{"compound": "CsCl-type NiAl(110) / one sheet of h-BN / CsCl-type NiAl(110) junction", "system": "from the bottom layer upward, supercells of 9:20:9 surface cells, maximum applied strain 1.6%, layer-to-layer rotations of 14° then 14° in the close-packed rows, zigzag rows for the sheet", "method": "r²SCAN+rVV10", "remark": "the same calculation in r2SCAN missed its lab check; an idealized interface; a lower structure may exist", "work of adhesion (between the h-BN and the upper NiAl) [J/m²]": 0.38}
{"compound": "the fcc Ir(111) / 4 atomic planes of fcc Rh(111) / fcc Ir(111) junction", "system": "listed from the bottom up, strained by up to 0.8%, close-packed rows parallel, the two leads aligned", "method": "PBEsol", "remark": "the same calculation in r2SCAN missed its lab check; an idealized interface", "Wad of the Rh/upper Ir interface [J/m2]": 5.22}
{"compound": "the bcc W(110) / CsCl-type RuAl(110) junction", "system": "listed from the bottom up, matched at 11:6 surface cells, strained by up to 0.9%, each crystal's close-packed rows turned from the last one's by 9°", "method": "RPBE", "remark": "the same calculation in r2SCAN missed its lab check; an idealized interface", "work of adhesion between the lower W and the upper RuAl [J/m2]": 4.14}
{"compound": "Nb(110)/Ir(111) bcc/fcc interface", "system": "stack given from the bottom upwards, 5:6 matched surface cells, coherency strain up to 0.6%, azimuthal misorientation 19° between successive crystals' close-packed rows", "method": "RPBE", "remark": "the same calculation in r2SCAN missed its lab check; an idealized interface", "work of adhesion between lower Nb and upper Ir [J/m2]": 4.49}
{"compound": "junction between the nitrogen-terminated (111) face of rock-salt TaN and the (111) face of face-centered cubic iridium", "system": "stack given from the bottom upwards, 3:4 matched surface cells, coherency strain up to 0.5%, azimuthal misorientation 30° between successive crystals' close-packed rows", "method": "RPBE", "remark": "the same calculation in r2SCAN missed its lab check; an idealized interface", "Wad (Ir on TaN) [J/m2]": 0.52}
{"compound": "rock-salt TiC(001) / bcc W(110) junction", "system": "stack given from the bottom upwards, 5:7 matched surface cells, coherency strain up to 1.8%, azimuthal misorientation 9° between successive crystals' close-packed rows", "method": "PBEsol", "remark": "the same calculation in r2SCAN missed its lab check; an idealized interface", "Wad (W on TiC) [J/m2]": 4.01}
{"compound": "fcc Cu(111) / one sheet of h-BN / fcc Cu(111) junction", "system": "listed from the bottom up, strained by up to 0.3%, close-packed rows parallel, the two leads twinned, taking the sheet's zigzag rows", "method": "rev-vdW-DF2", "remark": "the same calculation in r2SCAN missed its lab check; an idealized interface", "work of adhesion (between the h-BN and the upper Cu) [J/m²]": 0.46}
{"compound": "bcc Mo(110) / D022 Al3V(112) junction", "system": "stack given from the bottom upwards, 11:3 matched surface cells, coherency strain up to 0.7%, azimuthal misorientation 18° between successive crystals' close-packed rows", "method": "PBEsol", "remark": "the same calculation in r2SCAN missed its lab check; an idealized interface", "work of adhesion between the lower Mo and the upper Al₃V [J/m2]": 3.97}
{"compound": "fcc Rh(111) / 1 atomic plane of rock-salt TiN(001) / fcc Rh(111) junction", "system": "bottom-up layer order, 16:11:16 surface meshes in the common cell, largest strain 1.6%, in-plane misorientation of close-packed rows 4° between layers 1 and 2 and 4° between layers 2 and 3, twinned electrodes", "method": "RPBE", "remark": "the same calculation in r2SCAN missed its lab check; an idealized interface", "Wa of the upper Rh/TiN interface [J/m2]": 1.59}
{"compound": "fcc Ir(111) / D513 Ni2Al3(11-20) junction", "system": "stack given from the bottom upwards, 11:2 matched surface cells, coherency strain up to 2.6%, azimuthal misorientation 2° between successive crystals' close-packed rows", "method": "RPBE", "remark": "the same calculation in r2SCAN missed its lab check; an idealized interface", "work of adhesion between the lower Ir and the upper Ni₂Al₃ [J/m2]": 3.55}
{"compound": "W(110)/Al(111) bcc/fcc interface", "system": "stack given from the bottom upwards, 14:15 matched surface cells, coherency strain up to 1.6%, azimuthal misorientation 11° between successive crystals' close-packed rows", "method": "PBEsol", "remark": "the same calculation in r2SCAN missed its lab check; an idealized interface", "work of adhesion between lower W and upper Al [J/m2]": 4.15}
{"compound": "bcc Mo(110) / Rh2Si-terminated MnP-type RhSi(101) junction", "system": "stack given from the bottom upwards, 8:2 matched surface cells, coherency strain up to 2.7%, azimuthal misorientation 4° between successive crystals' close-packed rows", "method": "r2SCAN", "remark": "this method missed its lab check; an idealized interface", "work of adhesion between the lower Mo and the upper RhSi [J/m2]": 3.88}